DFT results

Task: estimate the HSE result for Mg8Sn8Sb15As (space group No. 5).
Answer: crystal density 4.63 g/cm³ and energy above the convex hull of competing phases 15 meV/atom

Q: What does r²SCAN give for Bi2Ge2O7 (space group C2/m)?
A: The crystal density is 6.91 g/cm³, the energy above the convex hull of competing phases is 48 meV/atom and the cohesion energy is 4.51 eV per atom.

Task: estimate the r²SCAN result for Fe3Co7 (space group No. 123).
Answer: crystal density 8.58 g/cm³, energy above the convex hull of competing phases 10 meV/atom, cohesion energy 4.83 eV per atom and total density of states (TDOS) at E_F 0.78 per eV per atom

Q: What does r²SCAN give for Er2Ni5B4 (space group No. 12)?
A: The crystal density is 8.77 g/cm³, the energy above the convex hull of competing phases is 32 meV/atom and the total density of states (TDOS) at E_F is 0.43 per eV per atom.

In the lab, MnSiO3 (P-1) shows a density of 3.72 g/cm³ (298 K).
Task: estimate the r²SCAN result for MnSiO3 (space group No. 15).
Answer: crystal density 3.76 g/cm³, energy above the convex hull of competing phases -3 meV/atom and cohesion energy 5.88 eV per atom

Q: What does r2SCAN+rVV10 give for PbSn4Te5 (space group I4/mmm)?
A: The crystal density is 6.80 g/cm³, the energy above the convex hull of competing phases is 4 meV/atom and the cohesion energy is 3.27 eV per atom.

Q: What does r2SCAN+rVV10 give for In15Ge16TcTe48 (space group C2)?
A: The crystal density is 5.97 g/cm³, the energy above the convex hull of competing phases is 11 meV/atom, the cohesion energy is 3.14 eV per atom and the total density of states (TDOS) at E_F is 0.00 per eV per atom.

Task: estimate the GGA-PBEsol result for Sc2AsSe (space group P63/mmc).
Answer: crystal density 5.08 g/cm³, energy above the convex hull of competing phases -12 meV/atom and total density of states (TDOS) at E_F 0.52 per eV per atom